Calculated properties

VW<sub>2</sub>Si<sub>6</sub> in C2/m, monoclinic
functional: PBE
electronic density of states near the Fermi level (within about 0.4 eV): 0.281 states/eV per atom

TiTaTe<sub>4</sub> in P-3m1, trigonal
functional: rev-vdW-DF2
electronic density of states near the Fermi level (within about 0.4 eV): 0.565 states/eV per atom

ordered Hf<sub>0.5</sub>Zr<sub>0.5</sub>As in P-6m2, hexagonal, substitutional antimony on the arsenic site (next to 6 Zr), site fraction 1/16
functional: PBE
electronic density of states near the Fermi level (within about 0.4 eV): 0.334 states/eV per atom

Ni2Al5 in P63/mmc, neutral N interstitial, 28-atom cell
functional: r2SCAN
electronic density of states near the Fermi level (within about 0.4 eV): 0.316 states/eV per atom

ordered Hf<sub>0.75</sub>Zr<sub>0.125</sub>Ti<sub>0.125</sub>N in Fm-3m, cubic
functional: WC
electronic density of states near the Fermi level (within about 0.4 eV): 0.330 states/eV per atom

tetragonal WB, substitutional tantalum on the tungsten site, with 25% tantalum
functional: r2SCAN
electronic density of states near the Fermi level (within about 0.4 eV): 0.286 states/eV per atom

ordered Hf<sub>0.25</sub>Ti<sub>0.75</sub>Si in Pm, monoclinic
functional: PBE
electronic density of states near the Fermi level (within about 0.4 eV): 0.379 states/eV per atom

Ni<sub>2</sub>CdO<sub>4</sub> in I4<sub>1</sub>/a, tetragonal, substitutional aluminum on the cadmium site, site fraction 1/4
functional: PBE
electronic density of states near the Fermi level (within about 0.4 eV): 0.404 states/eV per atom
degree of spin polarisation around E<sub>F</sub>: 82.57 %
total magnetization of the cell: 9.006 Bohr magnetons
maximum local spin moment: 0.897 Bohr magnetons

TiMoCN in P3m1, In substituting for Mo, 1 in 9
functional: PBEsol
electronic density of states near the Fermi level (within about 0.4 eV): 0.511 states/eV per atom

TaWS2Se2 in P3m1
functional: PBE+rVV10L
electronic density of states near the Fermi level (within about 0.4 eV): 0.354 states/eV per atom

ordered Hf<sub>0.75</sub>Ti<sub>0.25</sub>N in Pm-3m, cubic, neutral vacant hafnium site, 32-atom supercell
functional: PBE
electronic density of states near the Fermi level (within about 0.4 eV): 0.359 states/eV per atom

WVC in P3m1
functional: TPSS
electronic density of states near the Fermi level (within about 0.4 eV): 0.468 states/eV per atom

bcc Fe
functional: r2SCAN
electronic density of states near the Fermi level (within about 0.4 eV): 0.777 states/eV per atom
degree of spin polarisation around E<sub>F</sub>: -64.88 %
maximum local spin moment: 2.715 Bohr magnetons
measured: ordered moment 2.18 μB (for Fe, net of 3d and 4s parts, neutron diffraction)

NiMg in Pm-3m, cubic
functional: RPBE
electronic density of states near the Fermi level (within about 0.4 eV): 0.481 states/eV per atom

Mn<sub>2</sub>CoNiP<sub>2</sub> in P2<sub>1</sub>/m, monoclinic, substitutional iron on the manganese site (site 1 of 2), with 12.5% iron
functional: LDA
electronic density of states near the Fermi level (within about 0.4 eV): 0.720 states/eV per atom
degree of spin polarisation around E<sub>F</sub>: -35.87 %
total magnetization of the cell: 18.12 Bohr magnetons
maximum local spin moment: 2.291 Bohr magnetons

HfNb<sub>3</sub>O<sub>8</sub> in R-3m, rhombohedral
functional: PBEsol
electronic density of states near the Fermi level (within about 0.4 eV): 0.559 states/eV per atom

Ga<sub>4</sub>Al<sub>2</sub>N<sub>5</sub>P in P3m1, trigonal
functional: rev-vdW-DF2
electronic density of states near the Fermi level (within about 0.4 eV): 0.055 states/eV per atom

SnWO4 in I41md
functional: r2SCAN
electronic density of states near the Fermi level (within about 0.4 eV): 0.500 states/eV per atom

Ti<sub>3</sub>SnS<sub>8</sub> in P-3m1, trigonal, neutral sulfur self-interstitial, 36-atom supercell
functional: r2SCAN+rVV10
remark: doubtful: the average over energy may be far from the value at the Fermi level itself, and can even change the other way
electronic density of states near the Fermi level (within about 0.4 eV): 0.085 states/eV per atom

PbCdSnTe<sub>3</sub> in P3m1, trigonal
functional: rev-vdW-DF2
electronic density of states near the Fermi level (within about 0.4 eV): 0.187 states/eV per atom

Ag, substitutional palladium atom, with 3.7% palladium
functional: r2SCAN+SOC
remark: doubtful
electronic density of states near the Fermi level (within about 0.4 eV): 0.324 states/eV per atom

Hf6O in P-31c
functional: r2SCAN+rVV10
electronic density of states near the Fermi level (within about 0.4 eV): 0.515 states/eV per atom

AlIn<sub>5</sub>N<sub>2</sub>As<sub>3</sub>Sb in P1, triclinic
functional: PBEsol
electronic density of states near the Fermi level (within about 0.4 eV): 0.107 states/eV per atom

Co<sub>2</sub>NiAl in I4/mmm, tetragonal, substitutional cadmium on the aluminum site, with 11.1% cadmium
functional: PBE
electronic density of states near the Fermi level (within about 0.4 eV): 1.132 states/eV per atom
degree of spin polarisation around E<sub>F</sub>: -66.82 %
total magnetization of the cell: 29.05 Bohr magnetons
maximum local spin moment: 1.460 Bohr magnetons

Sc<sub>2</sub>PBr<sub>3</sub> in P4/mmm, tetragonal
functional: PBE
electronic density of states near the Fermi level (within about 0.4 eV): 0.328 states/eV per atom

Ca<sub>5</sub>Si<sub>3</sub> in Fmmm, orthorhombic, substitutional nickel on the silicon site (8-fold site), site fraction 1/12
functional: r2SCAN
electronic density of states near the Fermi level (within about 0.4 eV): 0.414 states/eV per atom

TaSSe in P3m1, trigonal
functional: LDA
remark: doubtful
electronic density of states near the Fermi level (within about 0.4 eV): 0.646 states/eV per atom

BaTa<sub>3</sub>O<sub>6</sub> in Cm, monoclinic, neutral vacant tantalum site, 30-atom supercell
functional: PBE
electronic density of states near the Fermi level (within about 0.4 eV): 0.310 states/eV per atom

Fe<sub>7</sub>Co in Im-3m, cubic
functional: PBE
electronic density of states near the Fermi level (within about 0.4 eV): 0.780 states/eV per atom
degree of spin polarisation around E<sub>F</sub>: 12.51 %
maximum local spin moment: 2.443 Bohr magnetons

TaTiV<sub>2</sub>Si<sub>8</sub> in C222, orthorhombic
functional: PBEsol
electronic density of states near the Fermi level (within about 0.4 eV): 0.390 states/eV per atom
excess enthalpy over a mechanical mixture of F222 TiVSi<sub>4</sub> and F222 TaVSi<sub>4</sub>: -0.999 meV/atom

Ru2WN3 in P3m1, neutral Ru vacancy (site 1 of 4), 48-atom cell
functional: PBEsol
electronic density of states near the Fermi level (within about 0.4 eV): 0.532 states/eV per atom

Pt<sub>3</sub>PdSi<sub>4</sub> in Pm, monoclinic
functional: revPBE
electronic density of states near the Fermi level (within about 0.4 eV): 0.246 states/eV per atom